The (001) face of Co<sub>5</sub>Se<sub>8</sub> (space group F-43m) (film thickness 14.5 Å) was studied in r2SCAN, where its DOS within ~0.2 eV of E<sub>F</sub> equals 0.510 states/eV per atom.
Cd incorporated on the Pd sublattice (Cd<sub>Pd</sub>) in cubic palladium diselenide (1-in-8 replacement) was studied in SCAN+rVV10 (remark: doubtful: it includes the strain energy of another functional's geometry), where its substitutional energy equals -0.1 eV.
Within r2SCAN, the (001) face of IrGa<sub>2</sub>O<sub>6</sub> (space group Pnnm) (film thickness 12.5 Å) is found to have a work function of 5.9 eV.
The (100) face of Ni<sub>5</sub>Cu<sub>6</sub> (space group C2/m) (film thickness 12.2 Å) was studied in r2SCAN+rVV10, where its DOS within ~0.2 eV of E<sub>F</sub> equals 1.134 states/eV per atom.
SrCa<sub>5</sub>Mg<sub>4</sub> (space group P4/mmm) was studied in r2SCAN, where its enthalpy of formation equals -0.1 eV/atom.
Within WC, In3Bi3S8 (space group R-3m) is found to have a DOS within ~0.4 eV of E<sub>F</sub> of 0.230 states/eV per atom.
The (110) face of CuSnSb<sub>2</sub> (space group I-42d) (film thickness 6.5 Å) was studied in HSE06 (remark: doubtful), where its DOS within ~0.2 eV of E<sub>F</sub> equals 0.509 states/eV per atom.
YRuSi (space group Pnma) was studied in r2SCAN+rVV10, where its DOS within ~0.4 eV of E<sub>F</sub> equals 0.644 states/eV per atom.
The (100) face of SrZn<sub>3</sub> (space group C2/m) (film thickness 6.1 Å) was studied in PBEsol, where its work function equals 2.7 eV.
Within PBEsol, TaRhAl<sub>2</sub> (space group P4/mmm) is found to have a lowest zone-center optical phonon frequency (negative if imaginary) of 121.4 cm^-1.
ScZrRuIn (space group P4mm) was studied in PBEsol, where its enthalpy of formation equals -0.5 eV/atom.
Within HSEsol, Zr<sub>2</sub>CoSi (space group Pmc2<sub>1</sub>) is found to have a DOS within ~0.4 eV of E<sub>F</sub> of 0.629 states/eV per atom.
Within r2SCAN, the neutral Si vacancy (V<sub>Si</sub>) in ZrNiSi (space group Pnma) (24-atom simulation cell) is found to have an average outward movement of the atoms coordinating the defect site of -0.029 Å and a largest atomic shift in the host crystal of 0.152 Å.
Within LDA, the (11-20) face of MgSc<sub>4</sub>PdCu<sub>2</sub> (space group R-3m) (film thickness 9.3 Å) is found to have a work function of 3.1 eV.
The (100) surface of Ga5N2P3 (space group Imm2) (7.1 Å film) was studied in HSE06, where its mean NN distance equals 2.071 Å, its slab thickness between the outermost nuclei equals 6.345 Å and its closest atom–atom distance equals 1.868 Å.
La<sub>2</sub>PtPd<sub>2</sub> (space group Immm) was studied in rev-vdW-DF2, where its DOS within ~0.2 eV of E<sub>F</sub> equals 0.581 states/eV per atom.